{"formula": "CaTi2O4", "sg": "Cmcm, orthorhombic", "case": "+1.6% axial strain along [010] at fixed cross-section", "xc": "PET-OMat-S (machine-learned potential)", "ΔE vs. the undeformed cell [meV atom⁻¹]": 2.486, "uniaxial normal stress (compression negative) [GPa]": 4.509}
{"formula": "Cs2AuBiI6", "sg": "P4/mmm, tetragonal", "xc": "MACE-MPA-0 (machine-learned potential)", "remark": "without LO-TO splitting", "ω_max(Γ) [cm⁻¹]": 109}
{"formula": "ordered Hf0.25Zr0.25Ti0.5O2", "sg": "C222, orthorhombic", "case": "+4.5% equibiaxial strain in (001), other strain components zero", "xc": "PET-MAD-S 1.6 (machine-learned potential)", "ΔE vs. the undeformed cell [meV atom⁻¹]": 57.16, "average in-plane stress (σxx + σyy)/2 (tensile > 0) [GPa]": 14.85}
{"formula": "GeSi2N4", "sg": "P21/m, monoclinic", "case": "+1.5% biaxial strain parallel to (001)", "xc": "PET-OMat-S (machine-learned potential)", "ΔE vs. the undeformed cell [meV atom⁻¹]": 6.341, "average in-plane stress (σxx + σyy)/2 (tensile > 0) [GPa]": 5.838}